DFT results

| formula | system | functional | remark | interstitial-H binding energy (positive if bound) relative to 2 separate H_i 5.0 Å into amorphous InGaZnO4, Fermi energy at the a-InGaZnO4 VBM [eV] | EB (bound if positive) relative to 2 separate interstitial H atoms at 5.0 Å in a-InGaZnO4, for EF = E_midgap(a-InGaZnO4) [eV] | dissociation energy into 2 separate interstitial H atoms 5.0 Å into amorphous InGaZnO4 (positive if bound), Fermi level at the conduction band minimum of amorphous InGaZnO4 [eV] |
|---|---|---|---|---|---|---|
| O vacancy with added 2 H near the interface of amorphous SiO2 on amorphous InGaZnO4 (model 2) | 1.2 angstroms inside the InGaZnO4 (amorphous) from interface 1 | r²SCAN | one site in one model; the defect moves or rebonds away from this site; an unsure charge correction; a lower structure may be missing; the passivant doesn't stay bonded at the defect; not checked against measurements | -0.25 | -0.25 | -0.25 |